Simulation summary

Al3Hf (space group I4/mmm), D022 structure | RPBE + defect scattering theory (remark: not checked against measurements; spin-orbit coupling would change it) | ρ0 per at.% excess Hf (dilute limit, Hf_Al antisite, Wyckoff position 2b): 7.82 μΩ·cm